Calculated properties

Task: estimate the r2SCAN+rVV10//rev-vdW-DF2 result for N atom transfer from adsorbed HCN to the Si-terminated C54-TiSi2(111) surface, leaving CH* (remark: not checked against measurements).
Answer: reaction energy with each species adsorbed separately -0.93 eV

Task: estimate the PW6B95-D3(BJ)//ωB97X-D3(BJ) result for the gas-phase oxidative addition of H2 to NiCl2 to form NiH2Cl2 (remark: the same calculation in ωB97M-V missed its lab check on transition metals' reaction enthalpies; a species has a lower, rearranged form; a species is a high-lying quintet, not what would really form).
Answer: enthalpy of reaction at 298 K 384.3 kJ mol⁻¹